Computed values

Formula; Symmetry; Theory; Atomic volume [A^3/atom]
NaSbSe2; R-3m, No. 166; r2SCAN+rVV10; 25.4